First-principles data

[DFT-PBEsol] EuNi4Sb2 (europium nickel antimonide) [R-3m]: density = 8.879 g/cm³, mean distance to the nearest neighbour = 2.563 Å, lattice constant a = 4.131 Å, lattice constant c = 23.93 Å, mean distance from the Eu site to its 14 nearest neighbours = 3.405 Å
[DFT-r2SCAN] YInGaN3 [Imm2]: density = 7.069 g/cm³, mean distance to the nearest neighbour = 2.212 Å, lattice constant a = 3.240 Å, lattice constant b = 4.754 Å, lattice constant c = 9.623 Å, mean distance from the In site to its 6 nearest neighbours = 2.333 Å
[DFT-PBEsol] Fe-Ni-Pt compound Fe5NiPt6 [Immm] (remark: not the ground state): density = 15.65 g/cm³, mean distance to the nearest neighbour = 2.642 Å, lattice constant a = 3.804 Å, lattice constant b = 7.378 Å, lattice constant c = 11.41 Å, mean distance from the Ni site to its 12 nearest neighbours = 2.662 Å
[DFT-r2SCAN] Cd5Hg2STe6 [Cm]: density = 6.186 g/cm³, mean distance to the nearest neighbour = 2.759 Å, lattice constant a = 15.16 Å, lattice constant b = 4.582 Å, lattice constant c = 13.67 Å, β of the conventional cell = 95.51 °
[DFT-r2SCAN] Cs2Au2HfSe4 (cesium gold hafnium selenide) [C222]: density = 6.841 g/cm³, mean distance to the nearest neighbour = 2.821 Å, lattice constant a = 6.219 Å, lattice constant b = 14.51 Å, lattice constant c = 6.209 Å, mean distance from the Au site to its 4 nearest neighbours = 2.663 Å
[DFT-PBEsol] Ti4ReSe8 (titanium rhenium selenide) [C2/m]: density = 6.661 g/cm³, mean distance to the nearest neighbour = 2.499 Å, lattice constant a = 11.76 Å, lattice constant b = 7.044 Å, lattice constant c = 8.399 Å, β of the conventional cell = 133.7 °
[rev-vdW-DF2] Na2PdBr6 [R-3]: density = 4.236 g/cm³, mean distance to the nearest neighbour = 2.613 Å, lattice constant a = 7.086 Å, lattice constant c = 17.09 Å, mean distance from the Br site to its first shell of neighbours = 2.515 Å
[DFT-r2SCAN] W-Co compound WCo [Pm-3m] (remark: not the ground state): density = 14.93 g/cm³, mean distance to the nearest neighbour = 2.598 Å, lattice constant a = 3.000 Å, mean distance from the W site to its 8 nearest neighbours = 2.598 Å
[DFT-r2SCAN] BaV4O9 [Pmmn]: density = 4.808 g/cm³, mean distance to the nearest neighbour = 1.881 Å, lattice constant a = 3.759 Å, lattice constant b = 14.32 Å, lattice constant c = 6.224 Å, mean distance from the V site to its 6 nearest neighbours = 1.940 Å
[HSE06+D3] SbGaO3 [P4mm]: density = 6.526 g/cm³, mean distance to the nearest neighbour = 1.940 Å, lattice constant a = 3.597 Å, lattice constant c = 4.711 Å, mean distance from the Sb site to its 4 nearest neighbours = 2.205 Å
[DFT-HSE06] BeCdGeP4Sn [I-4]: density = 4.283 g/cm³, mean distance to the nearest neighbour = 2.315 Å, lattice constant a = 5.502 Å, lattice constant c = 11.18 Å, mean distance from the Ge site to its 4 nearest neighbours = 2.361 Å
[DFT-r2SCAN] Ni2Ge (nickel germanide) [P-62m]: density = 8.957 g/cm³, mean distance to the nearest neighbour = 2.360 Å, lattice constant a = 6.417 Å, lattice constant c = 2.963 Å, mean distance from the Ni site to its first shell of neighbours = 2.543 Å
[DFT-r2SCAN] Li2CaAsP [I4mm]: density = 2.944 g/cm³, mean distance to the nearest neighbour = 2.582 Å, lattice constant a = 4.121 Å, lattice constant c = 10.62 Å, mean distance from the Ca site to its 16 nearest neighbours = 3.254 Å
[DFT-r2SCAN] HfZrN2 [P-6m2], started as P3m1: density = 10.48 g/cm³, mean distance to the nearest neighbour = 2.269 Å, lattice constant a = 3.159 Å, lattice constant c = 5.454 Å, shortest distance from Zr to another atom = 2.294 Å
[DFT-r2SCAN] Fr4AgBr3 (francium silver bromide) [Cmmm]: density = 4.848 g/cm³, mean distance to the nearest neighbour = 3.736 Å, lattice constant a = 10.66 Å, lattice constant b = 15.02 Å, lattice constant c = 5.303 Å, mean distance from the Ag site to its 6 nearest neighbours = 3.799 Å
[rev-vdW-DF2] HgSnGaF6 (mercury tin gallium fluoride) [P3]: density = 6.354 g/cm³, mean distance to the nearest neighbour = 2.055 Å, lattice constant a = 5.704 Å, lattice constant c = 4.666 Å, mean distance from the Hg site to its 9 nearest neighbours = 2.830 Å